Crystal & Symmetry & System & Method & Result \\
\hline
ZrTaC₂(010) surface & Pmmn & slab thickness = 4.6 Å & DFT (PBEsol) & electronic DOS in a window of about ±0.2 eV centered on the Fermi energy 0.402 states/eV per atom \\
Fr₄OCl₂(100) surface & I4/mmm & slab thickness = 5.8 Å & HSE06 hybrid DFT & CBM depth below vacuum 1.08 eV \\